Calculations on [Sn(C2H4NO2)(H2O)2]⁺ dissolved in water (distorted seesaw, singlet, ligand bound by 1 amine N and 1 carboxyl O; ligand, in any protonation state: glycinate) with ωB97M-V/SMD//B3LYP-D4 with no outer waters yield a HOMO energy level (E_HOMO) of -9.825 eV, an energy of the lowest unoccupied molecular orbital (which may be diffuse) of 0.443 eV, an implicit-solvent free energy of solvation of -386.2 kJ/mol and a dipole moment in the center-of-mass frame of 15.45 D.